Ga4Sc2AlInO12 in P1 | PBE (remark: doubtful: it includes the strain energy of another functional's geometry) | formation enthalpy -2.31 eV atom⁻¹
TaNbN2 in Pmm2 | PBEsol | formation enthalpy -1.37 eV atom⁻¹
MgHfZrO$_{5}$ in Amm2 | MACE-MPA-0 (machine-learned potential) | formation enthalpy -3.40 eV atom⁻¹
ScAgGe in P$\bar{6}$2m | r2SCAN | formation enthalpy -0.61 eV atom⁻¹
C40 niobium disilicide | LDA (remark: doubtful: it includes the strain energy of another functional's geometry) | formation enthalpy -0.64 eV atom⁻¹ [experiment: formation enthalpy -138.2 kJ/mol]
ordered In$_{0.5}$Ga$_{0.5}$As in R3m | r2SCAN (remark: doubtful: it includes the strain energy of another functional's geometry) | formation enthalpy -0.38 eV atom⁻¹
ordered Cd$_{0.2}$Mg$_{0.4}$Zn$_{0.4}$Te in Pm | PET-OMat-S (machine-learned potential) | formation enthalpy -0.62 eV atom⁻¹
Al$_{2}$GaP$_{3}$O$_{12}$ in C2 | PBE | formation enthalpy -2.48 eV atom⁻¹
CsCNO in Pnma | PBE (remark: doubtful: it includes the strain energy of another functional's geometry) | formation enthalpy -1.01 eV atom⁻¹
α-titanium nitride iodide | r2SCAN (remark: doubtful: it includes the strain energy of another functional's geometry) | formation enthalpy -1.42 eV atom⁻¹
In$_{2}$AlPAs$_{2}$ in Imm2 | r2SCAN | formation enthalpy -0.47 eV atom⁻¹
MoSi2-type Au2Al in I4/mmm | r2SCAN | formation enthalpy -0.31 eV atom⁻¹ [experiment: Au2Al (phase not stated): formation enthalpy -25 kcal/mol (298 K)]
ordered InSe$_{0.5}$S$_{0.5}$ in R3m | r2SCAN+D3(BJ) (remark: doubtful: it includes the strain energy of another functional's geometry) | formation enthalpy -0.71 eV atom⁻¹
AlNbTe$_{4}$ in P2/m | PET-OMat-S (machine-learned potential) (remark: doubtful: it includes the strain energy of another functional's geometry) | formation enthalpy -0.29 eV atom⁻¹
ordered W$_{0.5}$Mo$_{0.5}$Te$_{2}$ in Pmmn, atomically thin sheet, 1L | rev-vdW-DF2 | formation enthalpy -0.04 eV atom⁻¹
Cs$_{2}$PdHgI$_{5}$Cl in Fmm2 | revTPSS (remark: doubtful: it includes the strain energy of another functional's geometry) | formation enthalpy -0.94 eV atom⁻¹
TaRe in Cmmm | PET-OMat-S (machine-learned potential) | formation enthalpy -0.20 eV atom⁻¹
Sn$_{2}$PtS$_{3}$Se$_{3}$ in Cm, atomically thin sheet, 1L | rVV10 | formation enthalpy -0.30 eV atom⁻¹
Sc$_{5}$InN$_{6}$ in C2/m | optB88-vdW (remark: doubtful: it includes the strain energy of another functional's geometry) | formation enthalpy -1.78 eV atom⁻¹
ZrMn$_{4}$Al$_{8}$ in I4/mmm | LDA (remark: doubtful: it includes the strain energy of another functional's geometry) | formation enthalpy -0.37 eV atom⁻¹
CoPI in Pca21, sheet, 1 layer | LDA (remark: doubtful: it includes the strain energy of another functional's geometry) | formation enthalpy -0.22 eV atom⁻¹
gamma-gallium selenide | PET-OMat-S+D3(BJ) (machine-learned potential) | formation enthalpy -0.56 eV atom⁻¹ [experiment: GaSe (phase not stated): formation enthalpy -38.5 kcal/mol (298 K)]
BiSbSe$_{3}$ in R3m | PBEsol+D3(BJ) | formation enthalpy -0.36 eV atom⁻¹
collapsed tetragonal Ca122 in I4/mmm | PBEsol | formation enthalpy -0.58 eV atom⁻¹